{"compound": "K4MgCdSn2", "space_group": "P-6m2", "system": "(11-20) surface, 5.2 Å film", "method": "DFT-r2SCAN", "surface energy per unit area [J m⁻²]": 0.25}
{"compound": "Y2CuGa", "space_group": "P4/mmm", "system": "(110) surface, 7.3 Å film", "method": "MACE-MPA-0 (machine-learned potential)", "surface energy per unit area [J m⁻²]": 1.02}
{"compound": "LaNi2Zn5", "space_group": "Immm", "system": "(010) surface, 3.6 Å film", "method": "BLYP", "remark": "doubtful: it includes the strain energy of another functional's geometry", "surface energy per unit area [J m⁻²]": 1.10}
{"compound": "CaTl2I4", "space_group": "C2/m", "system": "(100) surface, 13.0 Å film", "method": "optB88-vdW", "remark": "doubtful: it includes the strain energy of another functional's geometry", "surface energy per unit area [J m⁻²]": 0.17}
{"compound": "monoclinic IrLa2MgO6", "space_group": "P21/c", "system": "(010) surface, 11.2-Å-thick slab", "method": "r2SCAN+D3(BJ)", "remark": "doubtful: it includes the strain energy of another functional's geometry", "surface energy per unit area [J m⁻²]": 1.72}
{"compound": "trigonal SnHgSe", "space_group": "P3m1", "system": "(11-20) surface, 10.3-Å-thick slab", "method": "DFT-r2SCAN", "surface energy per unit area [J m⁻²]": 0.18}
{"compound": "trigonal ordered InP0.75As0.25", "space_group": "P3m1", "system": "(11-20) surface, 8.4-Å-thick slab", "method": "DFT-r2SCAN", "surface energy per unit area [J m⁻²]": 0.59}
{"compound": "Ga2Sn2Bi", "space_group": "P4/mbm", "system": "(100) surface, 8.6 Å film", "method": "HSE12s", "remark": "doubtful: it includes the strain energy of another functional's geometry", "surface energy per unit area [J m⁻²]": 0.38}
{"compound": "tetragonal Fe4RuTi5", "space_group": "P4/mmm", "system": "(110) surface, 6.3-Å-thick slab", "method": "DFT-PBEsol", "surface energy per unit area [J m⁻²]": 2.87}
{"compound": "cubic In2Mg6N", "space_group": "Fm-3m", "system": "(111) surface, 20.4-Å-thick slab", "method": "vdW-DF3-opt1", "remark": "doubtful: it includes the strain energy of another functional's geometry", "surface energy per unit area [J m⁻²]": 0.69}
{"compound": "hexagonal IrB3", "space_group": "P63/mmc", "system": "(11-20) surface, 5.8-Å-thick slab", "method": "TM", "remark": "doubtful: it includes the strain energy of another functional's geometry", "surface energy per unit area [J m⁻²]": 2.36}
{"compound": "monoclinic Ga3La", "space_group": "C2/m", "system": "(100) surface, 10.9-Å-thick slab", "method": "DFT (LDA)", "remark": "doubtful: it includes the strain energy of another functional's geometry", "surface energy per unit area [J m⁻²]": 1.05}
{"compound": "tetragonal AgTbTe2", "space_group": "P-421m", "system": "(001) surface, 9.4-Å-thick slab", "method": "PET-OMat-S (machine-learned potential)", "remark": "not the ground state", "surface energy per unit area [J m⁻²]": 0.22}
{"compound": "Co2Pt2Ni3", "space_group": "R-3m", "system": "(11-20) surface, 6.5 Å film", "method": "r2SCAN+rVV10", "remark": "doubtful: it includes the strain energy of another functional's geometry", "surface energy per unit area [J m⁻²]": 2.43}
{"compound": "tetragonal CuFe2Hf3", "space_group": "P4/mmm", "system": "(110) surface, 6.6-Å-thick slab", "method": "SevenNet-0 (machine-learned potential)", "surface energy per unit area [J m⁻²]": 1.86}
{"compound": "monoclinic ZnPtSr2", "space_group": "P21/m", "system": "(100) surface, 5.8-Å-thick slab", "method": "r2SCAN+SOC", "surface energy per unit area [J m⁻²]": 0.56}